| crystal | theory | energy of the quintet relative to the triplet [kJ/mol] | ΔE(BS singlet − triplet) [kJ mol⁻¹] |
|---|---|---|---|
| gaseous IrF5 | ωB97M-V//PBE0-D3(BJ) | 28.1 | 27.1 |